Calculated properties

Na$_4$PuS$_8$Tb$_3$ in R$\bar{3}$m was studied in r2SCAN, where its energy above the convex hull equals 1 meV per atom, its density equals 4.81 g/cc and its M$_{tot}$ (excl. 4f) equals 0.00 μB per formula unit.